Simulation summary

Within rev-vdW-DF2, the reaction Ru(EtCp)2* + O* → Ru(cyclo[C(CHCH3)CHCHCHCH])(EtCp)* + OH* on Ru(0001) (remark: this method missed its lab check; no saddle, and the path may rise further) is found to have an energy of the highest point on the proposed path relative to the reactants adsorbed separately of 1.47 eV. Within RPBE//rev-vdW-DF2, the reaction IrCl(CO)3* + AlH3* → Ir(CO)3* + AlH3Cl* on Ir(111) (remark: a bond is so stretched that an adsorbate may be little more than its pieces; the barrier may be far too high, as the path may not begin at the reactant's lowest pose; no saddle, as the path falls straight to the products) is found to have an energy of the highest point on the proposed path relative to the reactants adsorbed separately of 0.70 eV. the reaction Al(CH3CH(CH2)CH3)2* + TiI4* → Al(CH3CH(CH2)CH3)2I* + TiI3* on Al-terminated γ-TiAl(110) was studied in r2SCAN+rVV10//rev-vdW-DF2 (remark: the same calculation in rev-vdW-DF2 missed its lab check; the energy of spin polarization is rev-vdW-DF2's; an adsorbed state has a lower form, perhaps behind a barrier; the program warned about an electronic state; close to its periodic image, so may depend on the cell's size; a lower minimum lies just before the saddle; no saddle was found on the path; the slab's lower magnetic state isn't used; the top lies below the separated reactants or products), where its energy of the highest point on the proposed path relative to the reactants adsorbed separately equals -1.61 eV. the reaction TiNI* + H* → TiN* + HI* on N/Ti-terminated TiN(100) was studied in optB88-vdW//rev-vdW-DF2 (remark: the same calculation in rev-vdW-DF2 missed its lab check; no saddle, and the path may rise further; the top lies below the separated reactants or products), where its energy of the highest point on the proposed path relative to the reactants adsorbed separately equals 2.12 eV.